orthorhombic CuCNO (Cmcm) | r²SCAN+rVV10 | calculated energy band gap: 1.8 eV
LiHgAlF6 (P-31c) | r2SCAN | calculated energy band gap: 3.7 eV